We ran RPBE-D3//r2SCAN+rVV10 on WF6 adsorbed on bare InP(110) (coverage 0.68 per nm², intact) (remark: the same calculation in r2SCAN+rVV10 missed its lab check) and found that its adsorption energy (negative if bound) is -0.44 eV.
When atomic O adsorbed on fluorinated monoclinic ZrO2(001), with 7.5 bridging F per nm² (adsorbate density 0.93 nm^-2) is calculated with ωB97M-V//r2SCAN+rVV10 (remark: not checked against measurements), the adsorption energy (negative if bound) is -1.96 eV and the adsorption energy (against half a free O2 molecule) is 0.72 eV.
We ran RPBE//rev-vdW-DF2 on HBr(ads) on Mo(321) (remark: the same calculation in rev-vdW-DF2 missed its lab check) and found that its adsorption energy (negative if bound) is -0.11 eV.
When ZnEt2 adsorbed on hydroxylated monoclinic HfO2(001), with 7.6 bridging OH per nm² (associative (non-dissociative) adsorption at 0.95 nm⁻²) is calculated with rev-vdW-DF2//r2SCAN+rVV10 (remark: not checked against measurements), the adsorption energy (negative if bound) is -0.80 eV.
When CH3NCCH2* on mixed Ru/Si-terminated RuSi(110) (CsCl structure) is calculated with r2SCAN+rVV10//rev-vdW-DF2 (remark: the same calculation in rev-vdW-DF2 missed its lab check), the adsorption energy (negative if bound) is -2.09 eV and the formation energy (against CH4(g), NH3(g) and H2(g)) is 3.61 eV.
We ran rev-vdW-DF2 on AlH3(N(CH3)3) adsorbed on Al/Ni-terminated NiAl(110) precovered with 12.8 Al per nm² (0.94 nm² cell) (remark: this method missed its lab check on clean surfaces) and found that its adsorption energy (negative if bound) is -1.07 eV and its change in adsorption energy from the clean surface (positive if weaker) is 0.87 eV.
We ran HSE06-D3//r2SCAN+rVV10 on Ga(NMe2)3 adsorbed on hydroxylated wurtzite ZnO(10-10), with 3.0 terminal OH, 3.0 bridging OH and 3.0 H2O per nm² (coverage 0.75 per nm², intact) (remark: not checked against measurements; counts from the monomer, though the vapour can be largely dimers; at best metastable, as a reacted form is lower in r2SCAN+rVV10; a bond of the surface opens) and found that its adsorption energy (negative if bound) is -1.60 eV.
When adsorbed cyclo-CH2CH2CH2CH2CHCH on the (111) surface of copper is calculated with r2SCAN+rVV10//rev-vdW-DF2 (remark: the same calculation in rev-vdW-DF2 missed its lab check), the adsorption energy (negative if bound) is -0.83 eV and the formation energy (against CH4(g) and H2(g)) is 5.09 eV.
When RhCp(CO)2 adsorbed on Rh(111) precovered with 12.7 H per nm² (lateral cell area: 1.57 nm²) is calculated with r2SCAN+rVV10//rev-vdW-DF2 (remark: the same calculation in rev-vdW-DF2 missed its lab check on clean surfaces; the slab's lower magnetic state isn't used), the adsorption energy (negative if bound) is -3.04 eV.
When Ta(NtBu)(NEt2)3 adsorbed on a free monolayer of MoS2 (associative (non-dissociative) adsorption at 0.72 nm⁻²) is calculated with ωB97M-V//r2SCAN+rVV10 (remark: not checked against measurements), the adsorption energy (negative if bound) is -1.26 eV.
When adsorbed cyclo-CH2CH2CH2CH2CH2CH2 on the (10-11) surface of ruthenium is calculated with r2SCAN+rVV10//rev-vdW-DF2 (remark: the same calculation in rev-vdW-DF2 missed its lab check), the adsorption energy (negative if bound) is -0.89 eV and the formation energy (against CH4(g) and H2(g)) is 3.45 eV.
We ran optB88-vdW//rev-vdW-DF2 on CH3CHO adsorbate on CoSi2(111), Si-terminated (remark: the same calculation in rev-vdW-DF2 missed its lab check) and found that its adsorption energy (negative if bound) is -1.09 eV and its formation energy (against CH4(g), H2O(g) and H2(g)) is 1.40 eV.
We ran RPBE on OH on clean Pt(111) (associative (non-dissociative) adsorption at 0.94 nm⁻²) (remark: the same calculation in r2SCAN+rVV10 missed its lab check) and found that its adsorption energy (negative if bound) is -1.86 eV.
When tricarbonyl(1,3-cyclohexadiene)ruthenium adsorbed on α-cristobalite SiO2(101) with 2.4 OSiMe3 and 2.4 OH per nm² (associative (non-dissociative) adsorption at 0.61 nm⁻²) is calculated with ωB97M-V//r2SCAN+rVV10 (remark: not checked against measurements; distant slab atoms move, so it may depend on the cell's size; one of several forms of this termination), the adsorption energy (negative if bound) is -0.62 eV.
When benzene adsorbed on bare W(110) (associative (non-dissociative) adsorption at 0.88 nm⁻²) is calculated with rev-vdW-DF2 (remark: the same calculation in r2SCAN+rVV10 missed its lab check), the adsorption energy (negative if bound) is -2.53 eV.
We ran RPBE-D3//r2SCAN+rVV10 on WF6 adsorbed at the bare (010) face of α-MoO3 (associative (non-dissociative) adsorption at 0.77 nm⁻²) (remark: not checked against measurements) and found that its adsorption energy (negative if bound) is -0.29 eV.
When HBr adsorbed on 4H-SiC(0001) with monolayer H termination of the top Si atoms (associative (non-dissociative) adsorption at 1.02 nm⁻²) is calculated with rev-vdW-DF2//r2SCAN+rVV10 (remark: not checked against measurements), the adsorption energy (negative if bound) is -0.13 eV.
When (2,4-dimethylpentadienyl)(ethylcyclopentadienyl)ruthenium adsorbed on hydroxylated α-Al2O3(0001), with 15.3 bridging OH per nm² (associative (non-dissociative) adsorption at 0.73 nm⁻²) is calculated with r2SCAN+rVV10 (remark: not checked against measurements), the adsorption energy (negative if bound) is -1.06 eV.
We ran rev-vdW-DF2 on HCl on NH-terminated θ-TaN(0001), a complete NH layer occupying the next N sites (associative (non-dissociative) adsorption at 1.12 nm⁻²) (remark: not checked against measurements; an idealized termination; at best metastable, as a reacted form is lower in r2SCAN+rVV10) and found that its adsorption energy (negative if bound) is -0.34 eV.
We ran RPA@PBEsol//r2SCAN+rVV10 on MeOH adsorbed on bare anatase TiO2(101) (associative (non-dissociative) adsorption at 0.86 nm⁻²) and found that its adsorption energy (negative if bound) is -1.02 eV.
We ran RPA@PBEsol//r2SCAN+rVV10 on HCl/In0.5Ga0.5As(110), clean surface (associative (non-dissociative) adsorption at 0.69 nm⁻²) (remark: not checked against measurements; the alloy is an ordered stand-in; at best metastable, as a reacted form is lower in r2SCAN+rVV10) and found that its adsorption energy (negative if bound) is -0.30 eV.
We ran optB88-vdW//rev-vdW-DF2 on SiH2Cl2 adsorbate on Mo5Si3(110), Si-terminated (remark: the same calculation in rev-vdW-DF2 missed its lab check) and found that its adsorption energy (negative if bound) is -1.27 eV and its formation energy (against HCl(g), SiH4(g) and H2(g)) is -2.92 eV.
When SiBr3CH3 adsorbed on the TiSi2 (131) facet terminated by silicon and titanium (C54 structure, a axis shortest, c axis longest) is calculated with RPBE//rev-vdW-DF2 (remark: the same calculation in rev-vdW-DF2 missed its lab check), the adsorption energy (negative if bound) is -0.08 eV and the formation energy (against CH4(g), SiH4(g), HBr(g) and H2(g)) is -1.94 eV.
We ran rev-vdW-DF2 on the Cl adatom on Si-terminated tetragonal MoSi2(112) at an initial O coverage of 9.7 nm⁻² (lateral cell area: 1.24 nm²) (remark: this method missed its lab check on clean surfaces; the surface itself rearranges; the layer rearranges into a lower form than its reference; the layer has a lower arrangement that the search missed; the search may have missed a lower arrangement of the layer; may include a further rebuilding of the surface) and found that its adsorption energy (negative if bound) is -3.70 eV and its change in adsorption energy from the clean surface (positive if weaker) is 0.07 eV.